DFT results

According to HSE06 ΔSCF on r²SCAN+rVV10 geometries, a surface Hf atom (bonded to 7 O; 1.2 Å below the adsorbate-free surface's top heavy atom) beside reacted F2 (split into 2 × F (on Hf)) on clean monoclinic HfO₂(001) slab (areal coverage of 0.95 per square nanometer) (remark: its lab check passed, but had no case like this; the surface is metastable, as it has a lower form; other products may be lower; less sure for a transition metal in a compound) has a Hf 4f7/2 chemical shift referenced to the substrate's own Hf 4f7/2 line of -0.12 eV.